formula & symmetry & system & functional & remark & result \\
\hline
one P atom on free-standing monolayer 1H-WS$_2$ with a double S vacancy spanning both faces at minimum separation & - & at the transition state for passing through & RPBE-D3(0) on r2SCAN+rVV10 geometries & bonds of the sheet break open & total magnetic moment 1 μB \\
HfF$_3$-NHHf(OH)$_3$ dissolved in water & - & before any attack on the bond shown by the dash & ωB97M-V/SMD//B3LYP-D4 & - & Wiberg bond index (WBI) for the Hf-N bond to the departing group 1.01; partial charge on the central Hf from IAO population analysis 1.99 e; IAO charge on the leaving N -1.08 e; highest occupied molecular orbital (HOMO) energy -9.815 eV; LUMO energy (may be a diffuse state) 0.480 eV \\
vapor-phase conversion of Pt(CH$_2$CHCH$_2$)$_2$ into PtH(CH$_2$CHCH$_2$)$_2$(CH$_3$O) via CH$_3$OH oxidative addition & - & - & ωB97X-D3(BJ) & - & entropy of activation at 298 K and 1 bar (singlet pathway, from separated reactants) -144.0 J/(mol K); zero-point energy correction to the activation enthalpy from separated reactants (singlet pathway) -9.9 kJ/mol \\
amorphous In-Ga-Zn oxide (In:Ga:Zn = 10:1:1) & - & O atom (bonded to 3 In at 2.11 to 2.26 Å), defect-free, quenched sample 6 & r2SCAN with semicore states & such values missed their lab check; a learned potential made the glass; the sign means little, as η is near 1 & nuclear quadrupole coupling constant C_Q of ¹⁷O 2.11 MHz \\
dimerized Ge(100)-(2×1) with each dimer atom's dangling bond saturated by one H & - & ordered monolayer of the alkene C13H26O (Ge-H* + R-CH=CH2 → Ge-CH2CH2R*, R = 11-hydroxyundecyl), 3.13 molecules per nm², 1 per cell & rev-vdW-DF2 & not checked against measurements & monolayer formation energy per molecule from the uncoated substrate and the vapor (negative values favorable) -2.32 eV; reaction energy per unit area relative to the uncoated surface and gas-phase molecules (negative = favorable) -7.2 eV/nm² \\
Si$_3$N$_4$(0001) (β phase, OH: 6.0 nm⁻², NH: 6.0 nm⁻²) & - & surface N atom (bonded to 2 H and 2 Si; donating an H bond to Cl, donating 2 H bonds to O; 1.3 Å below the adsorbate-free surface's top heavy atom) beside intact adsorbed TaCl5, coverage 0.67 per nm² & r2SCAN on r2SCAN+rVV10 geometries & the surface is metastable, as it has a lower form; a bond of the surface opens & ground-state Bader charge of N -1.82 e; Bader charge on core-ionised N, counting the hole's positive charge -1.54 e \\
TaN (tantalum nitride) & P-6m2, #187 & unsupported (0001) film with a thickness of 1.3 nm, made, 9 atomic layers, both faces Ta-terminated, with 6.7 H atoms/nm² adsorbed in an ordered layer on the top face & r2SCAN & - & adsorption height of H relative to the highest film atom 1.00 angstrom; closest contact distance from adsorbed hydrogen to any tantalum atom 1.98 angstrom \\
a-In-Zn-O (cation ratio In:Zn = 2:1) & - & H atom (of a hydroxyl; nearest O at 0.979 and 2.22 Å; its O has Zn at 1.96 Å (which has 4 O), Zn at 2.06 Å (4 O), In at 2.24 Å (5 O)) at interstitial H (charge -1; as a hydroxyl; nearest metals Zn at 2.2 Å, In at 2.3 Å, In at 2.4 Å, In at 2.6 Å and Zn at 2.7 Å) & r2SCAN & such values missed their lab check, which had only other elements; a learned potential made the glass; it may ionize in a larger cell; metals trap two of the electrons, and in HSE06 such forms are almost never as stable as charge +1; includes a lasting rearrangement of the glass & electric quadrupole coupling constant C_Q of the ²H nucleus 0.256 MHz; η (EFG) 0.08 \\
reaction Hf(CH3O)(MeCp)2N* + H* → Hf(MeCp)2N* + CH3OH* on Hf/N-terminated HfN(100) & - & - & optB88-vdW//rev-vdW-DF2 & the same calculation in rev-vdW-DF2 missed its lab check; a much lower path may exist & ΔE‡ from the separately adsorbed reactants 2.89 eV \\
gaseous Y(allyl)3 & - & name: tris(allyl)yttrium & ωB97M-V without VV10//ωB97X-D3(BJ) & not checked against measurements & α$_{iso}$ (static, electronic) 22.6 Å3 \\
polar orthorhombic (Pca21) HfO2 with Sc on 12.5% of the cation sites and compensating vacancies on 3.12% of the O sites & - & (001) film at 0% biaxial strain, one quasi-random Hf28Sc4O62 cell & r2SCAN+rVV10 & - & Bader charge of Sc (average) 2.12 e; Bader charge of Hf (average) 2.72 e; Bader charge of O (average) -1.37 e \\
Ir (iridium) & Fm-3m, #225 & off-center F_Ir paired with off-center O_Ir, 108-site supercell, 2.22 Å apart, on lattice sites 2.72 Å apart, sharing no host neighbours, F beside 3 Ir, O beside 2 Ir & r2SCAN & - & excess relaxation volume of the pair over the two separated defects combined 0.0 Å3; largest displacement among the host lattice atoms 0.09 angstrom; q$_{Bader}$(F) -0.62 e; shortest F-Ir interatomic distance 2.18 angstrom; F off-site displacement 0.75 angstrom; q$_{Bader}$(O) -0.72 e \\
B4 zinc oxide & - & substitutional silver impurity at the zinc site paired with a substitutional aluminum impurity at the zinc site, charge +1, spin 1/2, about C1 symmetry, nucleus: O with 3 Zn at 1.95 to 1.97 Å and 1 Ag at 2.10 Å, 2.1 Å from the atom with the most spin & DD-PBE0 on HSE06 geometries & - & isotropic part of the ¹⁷O hyperfine tensor -20.6 MHz; axial component of the ¹⁷O hyperfine tensor, (A∥ − A$_{iso}$)/2 -24.5 MHz; ¹⁷O quadrupole coupling constant -2.28 MHz; site spin magnetisation (Voronoi-cell integration) 0.145 electrons \\
a 5-atom In cluster on α-cristobalite SiO2(101) with 2.4 OSiMe3 and 2.4 OH per nm² & - & lowest form found, unreacted with the surface & PBEsol & the same calculation in r2SCAN+rVV10 missed its lab check; may include a change of the surface itself; an atom lies within the surface; rests on an intact structure that is metastable against reacting with the surface & binding energy per atom relative to free atoms (positive = bound) 1.56 eV; E$_{frag}$ (3 + 2 atoms, fragments adsorbed) 2.53 eV \\
(Zn, Sn) co-doped layered hexagonal AlN with 25% Zn and 25% Sn on the cation sites, layers held flat & - & stress-free, one quasi-random Al24Zn12Sn12N48 cell & r2SCAN+rVV10 & not checked against measurements & E − E$_{wz}$ 293.7 meV per formula unit \\
W(110), with half a layer of O in threefold hollows (2×1) & - & surface O atom (bonded to 3 W, and to Si of the adsorbate; 0.3 Å above the adsorbate-free surface's top heavy atom) beside the adsorbed product of the step SiMe3(NMe2) → SiMe3* + NMe2*, coverage 0.88 per nm² & r2SCAN ΔSCF on r2SCAN+rVV10 geometries & its lab check passed, but had no case like this; the product may have lower forms & BE(O 1s) relative to the Fermi edge with single-line experimental calibration 531.73 eV \\
(001) facet of monoclinic-phase HfO$_2$, fluorinated to 7.6 bridging F per nm² & - & N atom (bonded to 3 F, and to Hf of the surface) of intact adsorbed NF3, coverage 0.95 per nm² & HSE06 ΔSCF on r2SCAN+rVV10 geometries & not checked against measurements; one of several forms of this termination; the surface is metastable, as it has a lower form; at best metastable, as a reacted form is lower; less sure, as electrons probably drifted into a level that the hole pulls down & N 1s core-level shift with respect to N bound to 3 F atoms in gaseous NF$_3$ -0.42 eV \\
reaction 18/7 Mo5Si3(s) + MoH2Cp2(g) → 27/7 MoSi2(s) + 10 MoC(s) + 6 H2(g) & - & - & optB88-vdW//rev-vdW-DF2 & this method missed its lab check, putting depositions too far uphill & ΔE$_{elec}$ of reaction -3.09 eV; Δ$_r$G at 200 °C, p$_i$ = 1 bar for every gas -6.59 eV; Δ$_r$G at 300 °C, p$_i$ = 1 bar for every gas -7.04 eV; Δ$_r$G at 400 °C, p$_i$ = 1 bar for every gas -7.51 eV \\
MgZn3Se4 & P-43m & interstitial Ni, an ordered alloy, with the pure elements as reservoirs & HSE06 & a lower state may be missing; a hybrid suits this metal reservoir poorly; not checked against measurements & ΔH$_f$ (E$_F$ = E$_{VBM}$ + E$_g$/2) 0.87 eV; lowest-formation-energy charge state at midgap 1 e; E$_{form}$ at the VBM (q = +2) -0.74 eV; E$_{form}$ at the VBM (q = +1) -0.45 eV; E$_{form}$ at the VBM (q = 0) 1.68 eV \\
V2AlC & P63/mmc & Rh migration by the vacancy mechanism, on Al's site, paired with a vacancy of Al & r2SCAN & this method missed its lab check; diffusion in real samples may be far faster & Q with thermal equilibrium vacancies (relative to bulk Al) 4.05 eV \\
clean (2×2)-reconstructed GaN(000-1) with gallium adatoms & - & reaction NH2N(CH3)2(g) → NH2* + N(CH3)2* (dissociative adsorption; NH2 goes to the N rest atom and N(CH3)2 to the Ga adatom) at an adatom and the nearest rest atom (bare Ga and bare N), 1.05 nm² cell & transition-state theory on r2SCAN+rVV10 & this method missed its lab check on barriers & common logarithm of the barrier-crossing frequency per free site, in s⁻¹, from the gas at 1 Torr and 700 °C 3.3; common logarithm of the barrier-crossing frequency per free site, in s⁻¹, from the gas at 1 Torr and 900 °C 3.0; common logarithm of the barrier-crossing frequency per free site, in s⁻¹, from the gas at 1 Torr and 1100 °C 2.7; log₁₀ of the first-order rate constant for reaction from the adsorbed state, in s⁻¹, at 700 °C 5.0; log₁₀ of the first-order rate constant for reaction from the adsorbed state, in s⁻¹, at 900 °C 6.3; log₁₀ of the first-order rate constant for reaction from the adsorbed state, in s⁻¹, at 1100 °C 7.3 \\
Si4O5N2 on Si(001) & - & N atom (bonded to 3 Si at 1.70 to 1.77 Å; 2.5 Å from the defect's centre; 0.4 Å into the amorphous Si4O5N2 from the interface) at an O vacancy with added NH (charge 0; 0.2 Å into the amorphous Si4O5N2 from the interface) in a stack & PBEsol ΔSCF on HSE06 geometries & atoms' shifts narrowly missed their lab check; one small model of the interface & ΔBE(N 1s) vs. the interior mean of defect-free amorphous Si$_4$O$_5$N$_2$ -0.62 eV; initial-state contribution to the N 1s core-level shift relative to the mean line position inside defect-free amorphous Si$_4$O$_5$N$_2$ -0.01 eV; core-hole screening part of the nitrogen 1s XPS peak shift from the mean position inside the defect-free amorphous Si$_4$O$_5$N$_2$ layer -0.61 eV \\
reaction SiH3Cl* → SiH2Cl* + H* on Si-terminated PtSi(011) (axes b < a < c) precovered with 3.8 CH2CHCH2 per nm² & - & 1.58 nm² cell & r2SCAN+rVV10//rev-vdW-DF2 & the same calculation in rev-vdW-DF2 missed its lab check on clean surfaces' barriers & activation energy from the adsorbed reactant 0.96 eV; transition-state energy relative to the separately adsorbed products 1.52 eV; TS energy vs. gas-phase reactant 0.59 eV \\
Si2N2O on Si(001) & - & Si atom (bonded to 2 O at 1.62 to 1.66 Å, 1 N at 1.73 Å and 1 Si at 2.59 Å; 1.3 Å from the defect's centre; 3.3 Å into the amorphous Si2N2O from the interface) at an O vacancy (charge 0; 2.8 Å into the amorphous Si2N2O from the interface) in a stack & HSE06 ΔSCF & atoms' shifts narrowly missed their lab check; one small model of the interface; the frozen core made Si's shifts 12% too large in test molecules; includes this model's interface dipole & Si 2p XPS chemical shift from the mean binding energy inside the defect-free silicon 2.49 eV \\
gaseous AlMe2(acac) & - & name: (acetylacetonato)dimethylaluminium & G0W0@ωB97X-D3(BJ)//ωB97X-D3(BJ) & not checked against measurements & negative of the energy of occupied level 2 relative to vacuum, counted from the highest, degenerate levels grouped 9.8 eV; negative of the energy of occupied level 3 relative to vacuum, counted from the highest, degenerate levels grouped 10.8 eV; negative of the energy of occupied level 4 relative to vacuum, counted from the highest, degenerate levels grouped 10.9 eV; negative of the energy of occupied level 5 relative to vacuum, counted from the highest, degenerate levels grouped 12.4 eV; negative of the energy of occupied level 6 relative to vacuum, counted from the highest, degenerate levels grouped 12.9 eV; negative of the energy of occupied level 7 relative to vacuum, counted from the highest, degenerate levels grouped 13.2 eV \\
amorphous In-Ga-Zn oxide (In:Ga:Zn = 2:3:1) & - & O atom (bonded to 1 In and 2 Ga; 3.88 Å from the defect) at an O vacancy (charge +2; the missing O was bonded to 4 In; nearest metals In at 2.0 Å, In at 2.3 Å, In at 2.3 Å, In at 2.4 Å and Ga at 3.8 Å) & HSE06 on r2SCAN geometries & such values missed their lab check; a learned potential made the glass; includes a lasting rearrangement of the glass & nuclear quadrupole coupling constant C_Q of ¹⁷O 5.66 MHz \\
electron-impact cracking of Cr(C$_6$H$_6$)(CO)$_2$ gas to Cr(CO)$_2$⁺ + C$_6$H$_6$ + 2e⁻ & - & - & ωB97M-V//ωB97X-D3(BJ) & not checked against measurements; a ground state's spin is unsure & thermodynamic threshold (T = 0 K) 7.35 eV \\
bare (010) face of beta-Ga$_2$O$_3$ & - & surface Ga atom (bonded to 3 O, and to N of the adsorbate; 0.1 Å below the adsorbate-free surface's top heavy atom) beside intact adsorbed pyridine, coverage 0.73 per nm² & r2SCAN+rVV10 & the surface is metastable, as it has a lower form & smallest bond length d(Ga–O) 1.76 angstrom; largest bond length d(Ga–O) 1.87 angstrom; substrate–adsorbate bond distance d(Ga–N) 2.02 angstrom \\
a-Ga-Zn-O (cation ratio Ga:Zn = 2:1) & - & Ga atom (bonded to 4 O; 3.96 Å from the defect) at an O vacancy (charge 0; the missing O was bonded to 2 Ga and 1 Zn; nearest metals Ga at 1.5 Å, Ga at 1.6 Å, Zn at 2.4 Å, Zn at 3.1 Å and Ga at 3.2 Å) & r2SCAN & not checked against measurements; a learned potential made the glass; with the core hole its sign may differ & Ga 1s XPS binding energy shift (initial-state approximation) referenced to the mean of all Ga sites in the defect-free film 0.25 eV; initial-state Ga 1s core-level shift (CLS) from the same atom's binding energy in the pristine structure -0.02 eV \\
reaction of GeCl(NH$_2$)$_3$ with NH$_3$ to form Ge(NH$_2$)$_4$ and HCl in the gas phase & - & - & ωB97X-D3(BJ) & - & newly formed Ge–N bond distance in product 1 1.83 angstrom; Ge–N Mayer bond order in the first product (new bond) 1.11; first product's Hirshfeld charge on germanium 0.53 e; distance between the newly bonded H and Cl atoms in the second product 1.28 angstrom; MBO of the newly formed H–Cl bond in product 2 0.99 \\
alpha-alumina & - & substitutional chlorine impurity at the oxygen site paired with a substitutional chlorine impurity at the oxygen site, charge +1, spin 1/2, about C1 symmetry, nucleus: O with 4 Al at 1.84 to 1.97 Å, 2.63 Å from the atom with the most spin & HSE06 & this charge is never the stable one & ¹⁷O A-tensor eigenvalue of smallest magnitude -111 MHz; intermediate-magnitude principal value of the ¹⁷O hyperfine tensor -111 MHz; ¹⁷O HFC principal value A$_{ii}$ (greatest in magnitude) -145 MHz; core-polarization contribution to the ¹⁷O isotropic hyperfine coupling constant 7.37 MHz \\
NiAl (nickel monoaluminide) & Pm-3m, #221 & S randomly substituted for Al, 6.1 per 100 lattice sites, or 12% of the Al sites & PBEsol & many defects may have changed form on relaxing; not fully relaxed & typical nearest-neighbour S–S separation 3.40 angstrom; typical nearest-neighbor distance from S to Al 2.61 angstrom; typical nearest-neighbor distance from S to Ni 2.21 angstrom; typical nearest-neighbour Al–Al separation 2.81 angstrom; typical nearest-neighbor distance from Al to Ni 2.44 angstrom; typical nearest-neighbour Ni–Ni separation 2.79 angstrom \\